DFT results

## HfZrPtSe3STe2 [Cm]
BEEF-vdW results
remark: doubtful: the cell and its end members may not have kept one structure
excess enthalpy over a mechanical mixture of Cm Hf2PtSe3STe2 and Cm Zr2PtSe3STe2: -1.242 meV per atom